{"formula": "trigonal cesium calcium lanthanum bromide CsCaLaBr6", "sg": "P312", "xc": "HSE", "calculated band gap [eV]": 5.93}
{"formula": "tetragonal copper zinc bromide Cu2ZnBr4", "sg": "I-42m", "xc": "vdW-DF-cx", "remark": "without LO-TO splitting", "top optical phonon [cm-1]": 200}
{"formula": "tetragonal Sr2KNSe", "sg": "P4/mmm", "xc": "HSE", "calculated band gap [eV]": 0.00}
{"formula": "Pb3S2Se", "sg": "I4/mmm", "case": "at 4 GPa", "xc": "MACE-MPA-0 (machine-learned potential)", "volume [Å³/atom]": 26.4}
{"formula": "cubic Ga2Si2O7", "sg": "Fd-3m", "xc": "r²SCAN", "remark": "without LO-TO splitting", "top optical phonon [cm-1]": 955}
{"formula": "rhombohedral Ga2TeSe", "sg": "R3m", "case": "under biaxial strain of +1.5% in the (0001) plane", "xc": "optB88-vdW", "energy relative to the unstrained cell [meV/atom]": 3.015, "mean in-plane stress, positive in tension [GPa]": 1.144}
{"formula": "tetragonal intermetallic AgCuAl", "sg": "I4mm", "xc": "HSE", "calculated band gap [eV]": 0.00}
{"formula": "tetragonal beryllium silver gallium selenide Be2AgGaSe4", "sg": "I-42m", "xc": "r²SCAN", "energy of formation [eV/atom]": -0.68}
{"formula": "Se2S", "sg": "C2", "xc": "r2SCAN+D3(BJ)", "volume [Å³/atom]": 26.3}
{"formula": "tetragonal intermetallic Ti2CuIn", "sg": "P4/mmm", "xc": "GGA-PBEsol", "lowest optical phonon at the zone centre (negative if imaginary) [cm⁻¹]": 105.4}
{"formula": "monoclinic intermetallic Sc4HfTiIr6", "sg": "C2/m", "xc": "PET-OMat-S (machine-learned potential)", "volume [Å³/atom]": 16.8}
{"formula": "cubic intermetallic Zr6PtAg", "sg": "Pm-3", "xc": "EAM (force field)", "longitudinal speed of sound in a polycrystal [km/s]": 3.959, "transverse speed of sound in a polycrystal [km/s]": 1.499, "elastic Debye temperature [K]": 181.2}